{"compound": "V₈Ni", "space_group": "I4/mmm, tetragonal", "system": "(100) slab, 4.3 Å thick film", "method": "GGA-PBEsol", "remark": "doubtful: the cells may be in different spin or electronic states, so their differences needn't come from the stated change", "density of states within about 0.2 eV of the Fermi energy [states/eV per atom]": 1.421}